First-principles data

crystal & space group & theory & V/N [Å³ per atom] \\
\hline
AuGaTe2 & Ibam & r2SCAN+rVV10 & 28.6 \\
AgPdY$_{4}$ & F$\bar{4}$3m & r²SCAN & 26.1 \\